Simulation summary

[rev-vdW-DF2] conversion of surface-bound Al(CH3)2 and WOF4 into surface-bound Al(CH3)2F and WOF3 on W(110) (remark: this method missed its lab check; only an estimate, as no saddle converged): energy barrier measured from the isolated adsorbed reactants = 0.00 eV
[r2SCAN on r2SCAN+rVV10 geometries] bare Ru(0001), C atom (bonded to 3 H and C) of intact adsorbed EtOH, coverage 0.99 per nm²: Bader effective charge of carbon in the ground state = 0.07 e, QTAIM charge of C in the presence of the core hole, including the hole's charge = -1.11 e, number of electrons gained by the adsorbate on core-hole formation from Bader analysis, which overestimates the charge transfer = 0.34
[PBEsol ΔSCF on r2SCAN+rVV10 geometries] gaseous hexacarbonylchromium (Cr(CO)6), Cr atom (bonded to 6 C), isolated molecule (remark: its calibration, in a metal, may not carry over; less sure for a transition metal in a compound): Cr 2p3/2 CEBE (vs. vacuum, calibrated to one measured line) = 581.70 eV
[transition-state theory on ωB97M-V//r2SCAN+rVV10] amorphous Si3N4 with 4.3 NH2 and 4.3 NH per nm², reaction N-H* + Ru(EtCp)(NC4H4) → N-Ru(EtCp)* + pyrrole (Ru(EtCp)(NC4H4) = (ethylcyclopentadienyl)(pyrrolyl)ruthenium), 1.16 nm² cell, gas at 10 Pa (remark: r2SCAN+rVV10 missed its lab check on sticking probabilities; its edge-sharing tetrahedra may be unusually reactive; one patch of a glass that a learned potential made; the slab has a lower form): Arrhenius Ea of the reaction from the adsorbed state at 250 °C = 1.45 eV, log10 of the forward rate constant from the adsorbed state (s⁻¹) at 250 °C = -1.7, log10 of the reverse rate constant in s⁻¹ at 250 °C = 12.7, log10 of the reactive uptake coefficient at 250 °C = -15.5
[r2SCAN+rVV10] Si-doped tetragonal Hf0.5Zr0.5O2 (P42/nmc) with 6.25% of the cation sites substituted, clamped to the polar phase's (111) plane at +1% biaxial strain, in its own lowest orientation, one quasi-random Hf15Zr15Si2O64 cell (remark: the tetragonal cell is distorted, and is tetragonal only on average): crystal density = 7.956 g/cm³, effective polar phonon wavenumber = 253 cm-1
[rev-vdW-DF2] Ir(CH2CHCHCH2)Cp adsorbed on Ir(111): nearest surface Ir distance from adsorbate C = 2.08 Å, longest Ir-C bond length in the adsorbate = 2.39 Å, longest C-C bond length in the adsorbate = 1.47 Å, iridium–hydrogen bond length in the adsorbate = 1.79 Å, carbon–hydrogen bond length in the adsorbate = 1.28 Å
[rev-vdW-DF2] the reaction MoO2(CH3)Cl* + H* → MoO2Cl* + CH4* on Mo(111) (remark: this method missed its lab check): energy barrier measured from the isolated adsorbed reactants = 0.89 eV
[r2SCAN+rVV10] (0001)-oriented 4H-SiC whose topmost Si atoms each carry one OH, MoOCl4 adsorbed, 0.98 nm² cell (remark: an electron probably moves on adsorption; on the hexagonally stacked one of this polytype's two terraces): change in the cell's dipole moment on adsorption (positive if its positive end points outward) = -0.31 e Å, ZPE correction to the adsorption energy = 0.01 eV, ΔS_ads (harmonic, 250 °C, 1 bar) = -168 J/(mol K)
[r2SCAN+rVV10] a free-standing (-111) film of 6 cation layers cut from monoclinic (P21/c) HfO2, bare, doped with 1 Si for Hf per 44 Å² cell, dopants in the second cation layer (remark: not checked against measurements): mean effective co-ordination number of silicon = 4.8, average length of the bonds formed by silicon = 1.772 Å, average Bader charge of Si = 3.19 e, average change in bond vectors far from the dopants = 0.04 Å
[DFT (r2SCAN)] orthorhombic antipolar HfO2 (space group No. 61, Pbca) containing scandium on 6.25% of its cation sites and charge-balancing oxygen vacancies on 1.56% of its O sites, stress-free, one quasi-random Hf30Sc2O63 cell (remark: not checked against measurements): shortest axis of the pseudocubic unit cell = 5.007 Å, middle pseudocubic lattice parameter = 5.074 Å, largest pseudocubic lattice parameter = 5.224 Å
[r2SCAN+rVV10 with HSE06 band edges] gamma-InSe [R3m], C interstitial defect (remark: a further charge may be stable; a lower state may be missing; a charge may not be stable): most positive stable charge state = 1 e, lowest value of q among the stable charge states = 0.00 e
[HISS] near-interfacial V_O defect with one H atom added, a-Al2O3 on a-InGaZnO4, 2.5 Å into the amorphous InGaZnO4 from interface 2 (remark: one site in one model; the glass itself may hold the carrier; the passivant doesn't stay bonded at the defect; includes a wider rearrangement of the stack; its depth differs with its charge; the same calculation in HSE06 missed its lab check): ε(+3/+1) − E_VBM, a-InGaZnO4 = 3.29 eV